DFT results

## ordered In0.625Ga0.375P0.125As0.875 (space group No. 25), point defect Zn_Ga (next to 3 As and 1 P), 1 in 6
r²SCAN results
substitution energy: 0.69 eV

## BaIrGe (space group P213)
r²SCAN results
formation energy: -0.66 eV/atom

## scheelite-type MoSrO4 (space group No. 88), point defect Er_Mo, 1 in 4
r²SCAN results
remark: doubtful: it includes the strain energy of another functional's geometry
substitution energy: 4.35 eV

## Al5Rh2 (space group No. 194), point defect Ag_Rh (9-fold site), 1 in 8
mTASK results
density of states within about 0.4 eV of the Fermi level: 0.218 states/eV per atom

## AgCu3Sb4 (space group No. 8)
GGA-PBEsol results
density: 8.474 g/cm³
mean distance to the nearest neighbour: 2.636 Å
lattice constant a: 7.774 Å
lattice constant b: 7.996 Å
lattice constant c: 5.344 Å
β of the conventional cell: 112.0 °

## AlAgZr (space group No. 194), (11-20) face, 4.5 Å film
r2SCAN+rVV10 results
density of states within about 0.2 eV of the Fermi level: 0.896 states/eV per atom

## Cu6Ag (space group No. 148)
PET-MAD-S 1.6 (machine-learned potential) results
volume: 12.4 Å³/atom

## Al3P2As (space group No. 6), point defect Ga_Al (site 5 of 6), 1 in 12
BLYP results
computed widest gap near the Fermi level: 1.556 eV
computed gap between filled and empty levels: 1.556 eV